Calculated properties

DFT-LDA run on Ga2BSbP2 in P1 finished: enthalpy of mixing ΔH_mix from the Cc end members Ga2BP3 and Ga2BSb3 = 58.46 meV/atom